* SbNO (I212121): HSE06 calculated band gap 2.5 eV
* HfAu$_2$Cl$_2$Br$_4$ (C2/m, #12), same cell size and shape as Tl$_2$HfCl$_2$Br$_4$: LDA calculated band gap 0.9 eV
* Sb$_3$GaSe$_2$S$_2$Te$_2$ (Cm, #8): r2SCAN+D3(BJ)+SOC calculated band gap 0.7 eV
* Pb4SiGe5 (Cm), on the lattice of Sn4SiGe5: HSE06 calculated band gap 0.0 eV